Simulation summary

Calculations on AlB$_2$N$_2$P (space group P3m1, #156) with HSE03 yield a theoretical band gap of 0.63 eV.
With HSE06@PBE, we obtain for LiAsF$_6$ (space group R$\bar{3}$, #148) a theoretical band gap of 7.81 eV.